formula  theory  remark  n(1550 nm)
germanium-silicon-arsenic-selenium glass (8 at.% Ge, 26 at.% Si, 22 at.% As and 44 at.% Se)  r2SCAN with HSE06's shift  a learned potential made the glass  2.571
amorphous Ge48As20Se32  r2SCAN with HSE06's shift  a learned potential made the glass  4.191
indium-germanium-tellurium-selenium glass (11 at.% In, 44 at.% Ge, 19 at.% Te and 26 at.% Se)  r2SCAN with HSE06's shift  a learned potential made the glass  4.466
arsenic-tellurium-selenium glass (39 at.% As, 33 at.% Te and 28 at.% Se)  r2SCAN with HSE06's shift  a learned potential made the glass  3.673